Cs2Rb3PuO6 (space group C2/m)
functional: r2SCAN+U
mean net atomic charge of Cs from Bader analysis: 0.83 e
mean net atomic charge of Rb from Bader analysis: 0.84 e
mean net atomic charge of Pu from Bader analysis: 2.70 e
mean net atomic charge of O from Bader analysis: -1.14 e

SrPd4Ge12 (space group Im-3)
functional: DFT-r2SCAN
mean net atomic charge of Sr from Bader analysis: 1.42 e
mean net atomic charge of Pd from Bader analysis: -0.64 e
mean net atomic charge of Ge from Bader analysis: 0.09 e

Ni5RhCu2 (space group Immm)
functional: DFT-r2SCAN
mean net atomic charge of Ni from Bader analysis: 0.04 e
mean net atomic charge of Rh from Bader analysis: -0.37 e
mean net atomic charge of Cu from Bader analysis: 0.09 e

MnFe5 (space group Cm)
functional: DFT-r2SCAN
mean net atomic charge of Mn from Bader analysis: 0.20 e
mean net atomic charge of Fe from Bader analysis: -0.04 e

GdMnSi (space group P4/nmm)
functional: DFT-r2SCAN
mean net atomic charge of Gd from Bader analysis: 1.28 e
mean net atomic charge of Mn from Bader analysis: 0.33 e
mean net atomic charge of Si from Bader analysis: -1.61 e

Ca2Pd3Bi4 (space group I4/mmm)
functional: r2SCAN+rVV10
mean net atomic charge of Ca from Bader analysis: 1.43 e
mean net atomic charge of Pd from Bader analysis: -0.68 e
mean net atomic charge of Bi from Bader analysis: -0.20 e

CaPd3P2 (space group C2/m)
functional: DFT-r2SCAN
mean net atomic charge of Ca from Bader analysis: 1.44 e
mean net atomic charge of Pd from Bader analysis: -0.20 e
mean net atomic charge of P from Bader analysis: -0.43 e

Sr2WMoO6 (space group P21/c)
functional: r2SCAN+U
mean net atomic charge of Sr from Bader analysis: 1.63 e
mean net atomic charge of W from Bader analysis: 2.82 e
mean net atomic charge of Mo from Bader analysis: 2.00 e
mean net atomic charge of O from Bader analysis: -1.35 e